{"compound": "Ca2BiI", "space_group": "C2/c, #15", "method": "r2SCAN+rVV10", "magnetic moment [μB/atom]": 0.00}
{"compound": "CsBaInTe3", "space_group": "P21/m, #11", "method": "LDA", "magnetic moment [μB/atom]": 0.00}